Computed values

TaRu3Ge2 (space group P4/mmm), uniaxial [001] strain of +1.6%, laterally clamped
functional: PET-OMat-S (machine-learned potential)
lowest optical-branch frequency at the BZ center (negative for an imaginary mode): 48.39 cm⁻¹

ZrGe2C3 (space group Imm2)
functional: PET-OMat-S (machine-learned potential)
lowest optical-branch frequency at the BZ center (negative for an imaginary mode): 125.4 cm⁻¹
directionally averaged lattice thermal conductivity κ_L at 300 K: 47.30 W/(m K)
isotropic average of the lattice thermal conductivity tensor at 300 K in the absence of isotopic disorder: 65.53 W/(m K)

antiperovskite Co3InN, at the lattice parameters of Co3PdN
functional: BEEF-vdW
lowest optical-branch frequency at the BZ center (negative for an imaginary mode): 160.6 cm⁻¹

Ta2TiRh9 (space group P-3m1)
functional: GGA-PBEsol
lowest optical-branch frequency at the BZ center (negative for an imaginary mode): 103.5 cm⁻¹

InAl4Sb3As2 (space group I-4m2)
functional: r²SCAN
lowest optical-branch frequency at the BZ center (negative for an imaginary mode): 51.73 cm⁻¹

SrCuSeF (space group P4/nmm), under uniaxial strain of -1% in the [110] direction
functional: r²SCAN
lowest optical-branch frequency at the BZ center (negative for an imaginary mode): 41.29 cm⁻¹

RaSrSe2 (space group R-3m)
functional: HSE06
lowest optical-branch frequency at the BZ center (negative for an imaginary mode): 70.13 cm⁻¹

CdHg2Zn2S5 (space group R3m)
functional: PET-MAD-S 1.6 (machine-learned potential)
lowest optical-branch frequency at the BZ center (negative for an imaginary mode): 19.73 cm⁻¹
directionally averaged lattice thermal conductivity κ_L at 300 K: 1.157 W/(m K)
lattice thermal conductivity κ_⊥ (normal to c) at 300 K: 1.486 W/(m K)
c-axis lattice thermal conductivity at 300 K: 0.499 W/(m K)
isotropic average of the lattice thermal conductivity tensor at 300 K in the absence of isotopic disorder: 1.174 W/(m K)